Calculated properties

Crystal  System  Theory  Remark  Result
P substituting for Rh at the Σ3 (111)[1-10] symmetric tilt grain boundary in CsCl-type RhAl  substituting on the most open Rh site, one solute atom per 0.61 nm²  r²SCAN  not checked against measurements; the solute relaxes over 1 Å off that site  E_seg vs. substitutional solute in bulk RhAl (E_seg < 0: segregation favored) -1.52 eV
Si substituting for Al at the coincidence interface of RhAl(110) with O-terminated α-quartz SiO2(0001)  one solute atom per 1.25 nm², matched at 10:6 surface cells, rotated by 0°, SiO2 strained by 0.9% and -1.1%  r²SCAN  not checked against measurements; an idealized interface, with no sites tried inside the SiO2; the partner has distorted  E_seg at the most stable segregation site, relative to a substitutional site in bulk RhAl (negative if bound) -0.85 eV